Computed values

Within PET-MAD-S 1.6 (machine-learned potential), Sn₃Ag₈ [C2/m] (remark: without LO-TO splitting) is found to have a highest Γ-point phonon frequency of 136 1/cm.